First-principles data

harmonic transition-state theory on optB88-vdW//rev-vdW-DF2 run on the reaction Ru(C2H5)Cp(CO)2* + O* → Ru(cyclo[CCHCHCHCH])(C2H5)(CO)2* + OH* on Ru(0001) precovered with 7.5 O per nm², 1.59 nm² cell (remark: the same calculation in rev-vdW-DF2 missed its lab check on clean surfaces' barriers; an adsorbed state may be short-lived; a lower minimum lies just before the saddle; may be too fast, as any rise to the separated fragments isn't counted) finished: base-10 logarithm of the per-site forward rate constant in s⁻¹ at 200 °C and unit coverages = 8.9, base-10 logarithm of the per-site forward rate constant in s⁻¹ at 300 °C and unit coverages = 9.6, base-10 logarithm of the per-site forward rate constant in s⁻¹ at 400 °C and unit coverages = 10.2
harmonic transition-state theory on rev-vdW-DF2 run on C5H6(ad) → C5H5(ad) + H(ad) on the (321) facet of Mo (remark: this method missed its lab check on barriers) finished: log10 of the rate constant of the forward reaction in s⁻¹ at 200 °C = 10.2, log10 of the rate constant of the forward reaction in s⁻¹ at 300 °C = 10.7, log10 of the rate constant of the forward reaction in s⁻¹ at 400 °C = 11.1, 300 °C reverse rate constant per site at unit coverages, log10(k/s⁻¹) = 0.5, common logarithm of the reaction probability per molecule striking the surface from the gas at 300 °C = 0.0